Simulation summary

formula	space group	theory	spin splitting between the valence band edges [eV]	conduction band edge splitting ΔEc between spin channels [eV]
Na2Co5Mo4O16Cl4	#2	r2SCAN+U	0.28	0.10